Calculated properties

Crystal & Space group & System & Functional & Result & measured \\
\hline
Pd & Fm-3m & at 10 GPa & GGA-PBEsol & mean density of states in a window of roughly ±0.2 eV centred on E$_F$ 2.134 states/eV per atom; Fermi velocity averaged over the Fermi surface 2.974 10⁵ m/s; isotropically averaged Drude plasma energy 7.477 eV; ⟨ρλ⟩ (orientational average) 4.073 10⁻¹⁶ Ω m² & Pd (Fm-3m) at ambient pressure: plasma energy 5.5 eV \\
MoTi$_2$HfSi$_4$ & Pmm2 & - & GGA-PBE & mean density of states in a window of roughly ±0.2 eV centred on E$_F$ 0.572 states/eV per atom & - \\
Ni$_5$Lu & P6/mmm & +2.4% biaxial strain in the (11-20) plane & revPBE & mean density of states in a window of roughly ±0.2 eV centred on E$_F$ 1.019 states/eV per atom; spin polarization around the Fermi energy -27.52 %; largest on-site spin moment 0.366 Bohr magnetons & - \\
NiPdCo$_5$ & Cm & +1% biaxial strain in the (001) plane & GGA-PBE & mean density of states in a window of roughly ±0.2 eV centred on E$_F$ 1.147 states/eV per atom; spin polarization around the Fermi energy -73.74 %; largest on-site spin moment 1.786 Bohr magnetons; strain energy 1.882 meV/atom; average of the two in-plane principal stresses (tension taken as positive) 2.583 GPa & - \\